First-principles data

PtGeSeTe in P4/mmm by r²SCAN => cell volume per atom 21.3 Å³/atom
hexagonal Rb3Sb in P63/mmc, -3% uniaxial strain along [1-100] by revPBE+D3 => cell volume per atom 50.9 Å³/atom
Sc2GaAl3N6 in Cm by PET-OMAD-S (machine-learned potential) => cell volume per atom 9.5 Å³/atom
rhombohedral ordered Cd<sub>0.5</sub>Zn<sub>0.5</sub>SnO<sub>3</sub> in R3, No. 146, R3 chemical order, 50% hetero-pairs by PBEsol => cell volume per atom 12.2 Å³/atom
rhombohedral Al<sub>2</sub>PBi in R3m, No. 160 by PBE => cell volume per atom 26.4 Å³/atom
spinel Sn3N4 in Fd-3m by SCAN => cell volume per atom 13.2 Å³/atom
trigonal AlBAs<sub>2</sub> in P3m1, No. 156 by rVV10 => cell volume per atom 18.1 Å³/atom
rhombohedral Li<sub>2</sub>Co<sub>3</sub>VO<sub>8</sub> in R-3m, No. 166 by PET-OMat-S (machine-learned potential) => cell volume per atom 9.4 Å³/atom
trigonal NbWMo<sub>2</sub>S<sub>8</sub> in P3m1, No. 156, ε_[1-100] = +1.5%, uniaxial by PBE+D3(BJ) => cell volume per atom 17.8 Å³/atom
rhombohedral Na<sub>3</sub>SbSeS<sub>3</sub> in R3m, No. 160, (0001) biaxial strain, ε = -2.25% by PBE => cell volume per atom 24.2 Å³/atom
AgCuO in Cmme by PBEsol => cell volume per atom 14.6 Å³/atom
tetragonal In<sub>2</sub>GaAs<sub>3</sub> in I-4m2, No. 119 by PET-MAD-S 1.6 (machine-learned potential) => cell volume per atom 26.5 Å³/atom